Simulation summary

amorphous oxide with a metal composition of In:Ga:Zn = 2:1:1, O atom (bonded to 3 In and 1 Zn; 3.78 Å from the defect) at interstitial H (charge +1; as a hydroxyl; nearest metals Ga at 2.4 Å, In at 2.5 Å, Zn at 2.6 Å, In at 2.6 Å and Zn at 3.0 Å)
functional: r2SCAN
remark: not checked against measurements; a learned potential made the glass; without the cell's charged background, about 0.2 eV higher per unit of positive charge; with the core hole its sign may differ
O 1s binding energy shift without final-state effects, relative to the O average in the defect-free film: 0.00 eV
initial-state O 1s core-level binding energy shift relative to the same atom in the defect-free structure: -0.24 eV

amorphous In-Ga-Zn oxide (In:Ga:Zn = 10:1:1), 10 non-hydroxyl O atoms (those within 4 Å of the defect) at interstitial H (charge -1; as a hydroxyl; nearest metals In at 2.5 Å, In at 2.8 Å, In at 2.8 Å, Ga at 2.8 Å and Zn at 2.9 Å)
functional: r2SCAN
remark: not checked against measurements; a learned potential made the glass; it may ionize in a larger cell; metals trap two of the electrons, and in HSE06 such forms are almost never as stable as charge +1; includes a lasting rearrangement of the glass; without the cell's charged background, about 0.2 eV higher per unit of positive charge
initial-state ⟨EB(defect) − EB(no defect)⟩ for the O 1s level of the same atoms: -0.18 eV

a-InGaZnO4 at a low density of 5.24 g/cm³, In atom (neighbours O at 2.09, 2.11, 2.16 and 2.34 Å; nearest metal Ga at 3.05 Å; 3.05 Å from the defect) with the most spin in its sphere at an O vacancy holding one H (charge 0; as H on metal; the missing O was bonded to 1 In, 1 Ga and 1 Zn; nearest metals Ga at 1.7 Å, Zn at 1.9 Å, Zn at 2.9 Å, In at 3.1 Å and In at 3.6 Å)
functional: HSE06 on r2SCAN geometries
remark: a learned potential made the glass; it may ionize in a larger cell
Ns↑ − Ns↓ in the atom's PAW sphere: 0.176 electrons
spin-up minus spin-down p occupancy of the atom's PAW sphere: 0.063 electrons
spin-up minus spin-down d occupation in the atom's PAW sphere: 0.003 electrons

bare Cu(111), F atom (bonded to Ge) of intact adsorbed GeF4, coverage 1.14 per nm²
functional: RPBE ΔSCF on r2SCAN+rVV10 geometries
remark: not checked against measurements; at best metastable, as a reacted form is lower
F 1s CLS vs. Ge-bonded F in gas-phase GeF4 (WF of the adsorbate-free surface added): -5.05 eV

(101) surface of α-cristobalite SiO2 with a single-silanol density of 4.9 nm⁻², N atom (in C9H17HfN2O3; bonded to 2 C and Hf; accepting an H bond from O; one of 2 alike) of the adsorbed product of the step O-Hf(C5H5)(NMe2)2* + O3 → O-Hf(NMe2)2(C5H5O3)* (earlier: HfCp(NMe2)3 binds at O-H and loses NMe2 as HNMe2), coverage 0.61 per nm²
functional: HSE06 ΔSCF on r2SCAN+rVV10 geometries
remark: its lab check passed, but had no case like this; the product may have lower forms
EB(N 1s) (adsorbate-free surface E_vac = 0, calibrated to one experimental line): 403.53 eV

single Sn atom on freestanding 1H-phase MoSe2 monolayer with two Se vacancies on opposite faces at nearest sites, at the transition state for passing through
functional: r2SCAN+rVV10
perpendicular distance from the mid-plane of the sheet: 1.13 Å
Bader effective charge of Sn, positive for electron loss: 0.05 e
Hirshfeld moment on Sn: 0.00 μ_B
M_tot: 0 μ_B
r_min(Sn–Mo): 2.61 Å
energy required to deform the sheet: 4.03 eV

phosphorus-doped germanium (Fd-3m) with a substitutional dopant concentration of 3.4×10²⁰ cm⁻³ (0.781 at.%), periodic array of neutral dopants, at the undoped r2SCAN lattice, no spin-orbit coupling, conduction band edge taken at L
functional: LAK on r2SCAN geometries
remark: the same calculation in HSE06 missed its lab check
calculated doping-induced change in the separation of the host-like conduction and valence band edges: -0.029 eV

tetragonal LuNi4As2 (P4_2/mnm), r2SCAN structure
functional: PBEsol
a-axis ρ₀λ figure of merit in the constant-mean-free-path approximation: 23.6 ×10⁻¹⁶ Ω m²
(ρ₀λ)_c, constant mean free path: 11.2 ×10⁻¹⁶ Ω m²
product of bulk resistivity and electron mean free path ρ0λ (constant λ, conductivity averaged over directions): 17.3 ×10⁻¹⁶ Ω m²

CH3C(CH)N(ads) → CH3CCH(ads) + N(ads) on CoSi(100) with mixed Co/Si termination
functional: harmonic transition-state theory on r2SCAN+rVV10//rev-vdW-DF2
remark: the same calculation in rev-vdW-DF2 missed its lab check on barriers; the energy of spin polarization is rev-vdW-DF2's; the slab's lower magnetic state isn't used
log10 of the reverse reaction rate per site in s⁻¹ at unit coverages and 300 °C: 5.7

Si-N cleavage reaction in the SiN_x wet etch by aqueous HF (model cluster Si(NHSiH3)2(OH)-NHSiH3), 3 further explicit waters, etchant at 1 mol/L, associative path
functional: r2SCAN-D4/SMD//B3LYP-D4
remark: this method missed its lab check
G(reactant complex) − G(separated reactants) at 25 °C: 23.8 kJ/mol
G_rel of the 1st TS (forming Si–F bond, 25 °C, zero at separated reactants): 44.8 kJ/mol
free-energy difference at 25 °C (first intermediate, an adduct, minus separated reactants): -9.3 kJ/mol
Gibbs free energy of the second intermediate (adduct) relative to the separated reactants at 25 °C: -5.1 kJ/mol
free energy of the second transition state (Si–N bond breaking) relative to the isolated reactants at 25 °C: 1.6 kJ/mol
Gibbs free energy of the product complex relative to the separated reactants at 25 °C: -30.4 kJ/mol

SiH3(NiPr2) on hydroxylated rutile SnO2(110) (4.7 terminal OH, 4.7 bridging OH per nm²), coverage 0.78 per nm², intact
functional: rev-vdW-DF2//r2SCAN+rVV10
remark: not checked against measurements; depends on the slab's thickness; at best metastable, as a reacted form is lower in r2SCAN+rVV10
adsorption energy E_ads (negative = exothermic): -0.54 eV

gas-phase DEA reaction SeO2Br + e⁻ → SeO2⁻ + Br
functional: r2SCAN-D4//ωB97X-D3(BJ)
remark: not checked against measurements
minimum energy thermochemically required for the reaction at 0 K: -1.38 eV

hexagonal molybdenum phosphide (P-6m2), free-standing 3.08 nm thick (10-10) film, 22 atomic layers, unlike faces with the top one P-terminated, 300 K, current along [1-210]
functional: PBEsol on rescaled r2SCAN geometries
remark: not checked against measurements
ballistic conductance normalised to width: 21.7 G₀/nm
area-specific ballistic conductance G_bal/A: 0.550 ×10¹⁵ S/m²
per-area ballistic conductance ratio (G/A)/(G/A)_bulk: 0.875
(σ/τ)/(σ/τ)_bulk at equal constant τ: 0.714

C substitution for Si at the Σ11 (113)[1-10] symmetric tilt GB in fluorite NiSi2, most stable site, one solute atom per 0.72 nm²
functional: r2SCAN
r_min(C–Si) measured from the solute: 1.82 Å
r_min(C–Ni) measured from the solute: 2.05 Å
QTAIM charge of the C solute: -1.94 e
C solute Voronoi volume: 10.5 Å^3

gas-phase ion-pair formation e⁻ + GeMe3(SiH3) → GeMe2(SiH3)⁺ + CH3⁻ + e⁻
functional: B2GP-PLYP-D3(BJ)//ωB97X-D3(BJ)
remark: not checked against measurements
minimum energy thermochemically required for the reaction at 0 K: 9.76 eV

reaction Ru(EtCp)2(g) + 2 CH3OH(g) + 15 O2(g) → Ru(s) + 16 CO2(g) + 13 H2(g)
functional: CCSD(T) with measured sublimation enthalpies
ΔH_rxn(298 K): -62.29 eV

Si(100)-(2×1) with one OH and one H per dimer, all OH on the same side of the dimer row, reaction O-H* + Hf(NEtMe)4 → O-Hf(NEtMe)3* + HNEtMe (first ligand exchange), 1.18 nm² cell
functional: rev-vdW-DF2//r2SCAN+rVV10
remark: not checked against measurements; crowded by its periodic images
E_ads before reaction (negative = bound): -1.19 eV

RP Sr5Ti4O13, stress-free, space group Ccce, the ideal Ruddlesden-Popper cell's axes a ≤ b
functional: LDA
remark: the same calculation in r2SCAN+rVV10 missed its lab check; functionals disagree on whether it's polar; the soft mode is very sensitive to the pseudopotentials
soft-mode frequency along the a axis: 61 cm⁻¹
soft phonon frequency for polarization along b: 61 cm⁻¹
soft phonon frequency for polarization along c: 180 cm⁻¹
soft-mode fraction of the ionic dielectric constant along a: 0.18
fractional soft-mode contribution to ε_ion along b: 0.18
soft-mode fraction of the ionic dielectric constant along c: 0.16

hexagonal Cu3Sn (P6_3/mmc), r2SCAN structure
functional: LAK + Boltzmann transport with a constant mean free path
remark: the same calculation in r2SCAN missed its lab check
Hall carrier concentration nH at 295 K (from the magnitude of the mean RH): 3.75 ×10²² cm⁻³
Hall mobility at 295 K divided by the mean free path in nm: 1.69 cm2/V·s

SiOCN (amorphous, 11 at% H, model formula Si40O40N18C10H14), reaction Si-N + H2O → Si-OH + H-N of one molecule with one Si-N bond, at one 1.75 Å bond picked for a low product, with the attacked Si bonded to 2 O and 2 N, and the leaving N to 3 Si at angles of 125° and 126° to the bond
functional: r2SCAN+rVV10
remark: the glass is a bond-switching model
ΔE_ZPE (free gas + empty glass → pre-reactive complex): 0.08 eV
ZPE correction to the barrier measured from the separated reactants (free gas and empty glass): -0.02 eV
zero-point energy correction to the reaction energy (relative to the free gas and the empty glass): 0.10 eV

pristine W(110), surface W atom (bonded to 10 W, and to O of the adsorbate; level with the adsorbate-free surface's top heavy atom; one of 5 alike) beside reacted O3 (split into 3 × O (on W)), coverage 0.88 per nm²
functional: PBEsol ΔSCF on r2SCAN+rVV10 geometries
remark: its lab check passed, but had no case like this; other products may be lower
W 4f7/2 XPS peak position on a Fermi-referenced binding-energy scale calibrated with one measured line: 31.46 eV
W 4f7/2 binding energy shift relative to the substrate peak: 0.07 eV

OH-terminated amorphous HfO2 (6.7 OH nm⁻²), reaction C6H11O* + H2O → C6H12O + OH* at a full inhibitor layer of 3-hexyne (bound by hexyne + H* → C6H11*; 2.5 per nm²), 1.19 nm² cell
functional: optB88-vdW//r2SCAN+rVV10
remark: r2SCAN+rVV10 missed its lab check on layers' densities and losses; one patch of a glass that a learned potential made
ΔE‡ (from the adsorbed state): 0.87 eV
TS energy relative to separated reactants: -0.10 eV
reaction energy with the products still adsorbed, referenced to the separated reactants: -0.18 eV
overall reaction energy, separated reactants to separated products: 0.66 eV
desorption energy E_des of the gas-phase product: 0.84 eV

reactant-side complex (gas-phase addition, MoOCl4 + H2O → Mo(OH)2Cl4), singlet
functional: r2SCAN-D4//ωB97X-D3(BJ)
remark: not checked against measurements
H − H(separated reactants) at 298 K: -54.0 kJ/mol

pristine Rh(111), surface Rh atom (bonded to 9 Rh, and to C of the adsorbate; 0.1 Å above the adsorbate-free surface's top heavy atom; one of 2 alike) beside intact adsorbed CH2, coverage 1.01 per nm²
functional: PBEsol ΔSCF on r2SCAN+rVV10 geometries
remark: at best metastable, as a reacted form is lower
Rh 3d5/2 XPS peak position on a Fermi-referenced binding-energy scale calibrated with one measured line: 307.04 eV
Rh 3d5/2 binding energy shift relative to the substrate peak: -0.17 eV

gaseous InF3⁺, doublet, cation of: indium trifluoride
functional: ωB97X-D3(BJ)
shortest central atom–ligand distance d(In–F): 1.855 Å
maximum centre-to-ligand In–F distance: 1.995 Å
F-In-F bond angle (min.): 60 °
θ_max(F–In–F): 151 °

amorphous Al2O3 bearing 7.2 fluorine atoms per square nanometer, C atom (bonded to 2 H, C and Al; one of 2 alike) of intact adsorbed AlEt3, coverage 0.90 per nm²
functional: HSE06 ΔSCF on r2SCAN+rVV10 geometries
remark: its lab check passed, but had no case like this; one small patch, and a learned potential made the glass; the surface is metastable, as it has a lower form; partly dissociated, with a bond stretched by over 18%; a bond of the surface opens
EB(C 1s) (adsorbate-free surface E_vac = 0, calibrated to one experimental line): 289.70 eV

amorphous SiC:H dielectric whose H atomic fraction is 42% (represented by Si40C44H60), one H2 molecule, at one cell's bottleneck, in a ring of 9 Si and 9 C atoms, centred 1.65 Å from the nearest atom of the undisturbed glass, closest contact H to H 1.85 Å
functional: r2SCAN+rVV10
remark: not checked against measurements; the glass is a bond-switching model
bottleneck energy of the easiest permeation path through the glass, relative to the permeant in vacuum: 0.79 eV
percolation barrier for diffusion through the glass, measured from the deepest site: 0.93 eV
ZPE correction to the permeation barrier: 0.13 eV

gas-phase dissociative electron attachment e⁻ + WCl5(OMe2) → WCl4(OMe2)⁻ + Cl
functional: ωB97M-V//ωB97X-D3(BJ)
remark: not checked against measurements; far from the other functionals
minimum energy thermochemically required for the reaction at 0 K: 0.56 eV

a-InGaO (In:Ga = 3:1), In atom (neighbours O at 2.10, 2.10, 2.12, 2.17 and 2.21 Å; nearest metal In at 3.17 Å; 2.52 Å from the defect) at an O vacancy (charge +2; the missing O was bonded to 3 In and 1 Ga; nearest metals Ga at 1.9 Å, In at 2.3 Å, In at 2.5 Å, In at 2.5 Å and In at 3.4 Å)
functional: r2SCAN
remark: not checked against measurements; a learned potential made the glass; includes a lasting rearrangement of the glass; without the cell's charged background, about 0.2 eV higher per unit of positive charge; with the core hole its sign may differ
In 1s binding energy shift without final-state effects, relative to the In average in the defect-free film: 0.23 eV
initial-state In 1s core-level binding energy shift relative to the same atom in the defect-free structure: 0.62 eV

silicon-doped R3m InGaZnO4 with a dopant concentration of 3.1×10²¹ cm⁻³ (25% of the zinc sites), crystal with Ga and Zn in separate layers, periodic array of neutral dopants, at the undoped r2SCAN lattice, no spin-orbit coupling
functional: HSE06 on r2SCAN geometries
remark: this method missed its lab check
optical effective mass of electrons m*_opt: 0.775 m_0
unscreened plasma frequency: 3.30 eV

exchange reaction WCl6(g) + SiH2Cl2(g) → WHCl5(g) + SiHCl3(g)
functional: ωB97X-D3(BJ)
activation entropy at 298 K and 1 bar relative to the separated reactants on the singlet surface: -169.5 J/(mol K)
zero-point energy of the singlet transition state relative to the separated reactants: 5.8 kJ/mol

single Si adatom on the Ca/Si-terminated surface of the CrB-type CaSi(001) slab, ideal cut
functional: r2SCAN + transition-state theory with r2SCAN vibrations
remark: this method missed its lab check on pure metals' adatoms; uses lower magnetic states in which it wasn't relaxed; this ideal face wouldn't be stable in equilibrium
log10 of the surface-defect hopping diffusivity in cm²/s at 300 °C, parallel to [100]: -15.1
log10 of the surface mass-transport diffusivity δD (cm³/s) at 100 °C along [100], stoichiometric crystal: -33.0
log10 of the surface mass-transport diffusivity δD (cm³/s) at 300 °C along [100], stoichiometric crystal: -24.5
log10 of the surface mass-transport diffusivity δD (cm³/s) at 400 °C along [100], stoichiometric crystal: -22.2